Task: estimate the r2SCAN+rVV10 result for cubic CdSe(110) on top of orthorhombic Zn$_2$SnO$_4$(010) [spinel (110)].
Answer: ideal work of separation 1.24 J m⁻², minimum distance across the interface d$_{min}$ 2.25 Å and interfacial dipole 0.252 eV

Q: What does r2SCAN+rVV10 give for rhombohedral ZnGeO$_3$(0001) on top of tetragonal Sr$_4$As$_2$O(101)?
A: The ideal work of separation is 1.79 J m⁻², the minimum distance across the interface d$_{min}$ is 2.38 Å and the interfacial dipole is 1.28 eV.

Q: What does r2SCAN+rVV10 give for hexagonal Mg(0001) on top of hexagonal LaGa$_2$(0001)?
A: The ideal work of separation is 1.74 J m⁻², the minimum distance across the interface d$_{min}$ is 2.75 Å and the contact potential across the interface is -0.486 eV.

Task: estimate the r2SCAN+rVV10 result for tetragonal Ta$_2$B(101) on top of tetragonal MgF$_2$(100) (remark: this method failed a lab check: work of separation).
Answer: ideal work of separation 0.922 J m⁻²

Task: estimate the r2SCAN+rVV10 result for Cr(110) in contact with scheelite-structured LiYF$_4$(112) (remark: this method failed a lab check: a work of adhesion's change between two substrates).
Answer: ideal work of separation 0.870 J m⁻², work of adhesion W$_{ad}$ (at most 2γ_metal) 0.869 J m⁻² and Young's contact angle 136 °

Q: What does r2SCAN+rVV10 give for rhombohedral AgScO$_2$(11-20) on top of orthorhombic AlInN$_2$(010) [wurtzite (10-10)], lattice match 3?
A: The ideal work of separation is 2.12 J m⁻², the minimum distance across the interface d$_{min}$ is 2.08 Å and the interfacial dipole is -1.23 eV.

Task: estimate the r2SCAN+rVV10 result for tetragonal TlInSe$_2$(100) on top of rhombohedral NaTmS$_2$(0001).
Answer: ideal work of separation 0.252 J m⁻², minimum distance across the interface d$_{min}$ 3.03 Å and interfacial dipole 1.26 eV

Q: What does r2SCAN+rVV10 give for TiSi$_2$(001) [Fddd] on top of cubic InP(110) (remark: this method failed a lab check: work of separation)?
A: The ideal work of separation is 1.45 J m⁻².